DFT results

crystal, case, method, remark, minimum log10 ratio of the uptake rate on Cu(111) to that on SiO2 at 150 °C, minimum log10 ratio of the uptake rate on Cu(111) to that on SiO2 at 250 °C, minimum log10 ratio of the uptake rate on Cu(111) to that on SiO2 at 350 °C, "upper bound of log_10(r_Cu(111)/r_SiO2), r = uptake rate, at 150 °C", "upper bound of log_10(r_Cu(111)/r_SiO2), r = uptake rate, at 250 °C", "upper bound of log_10(r_Cu(111)/r_SiO2), r = uptake rate, at 350 °C"
bare Cu(111) versus amorphous SiO2 with 4.1 OH per nm², "initial uptake of tetrakis(ethylmethylamido)hafnium after the inhibitor butylphosphonic acid (100 Pa; a layer with a one-molecule gap in each cell wherever it stays), precursor at 10 Pa", transition-state theory on r²SCAN+rVV10 (no better than guessing on published processes), "this method missed its lab check on sticking probabilities; first steps on ideal surfaces, not a film's selectivity; one patch of a glass that a learned potential made; the limits are for a further step that takes 1 s or no time; the slab has a lower form; this approach missed its lab check on selectivity; uptake on Cu(111) is rough; uptake on SiO2 may be too high", -51.1, -43.1, -37.7, -20.5, -18.5, -17.0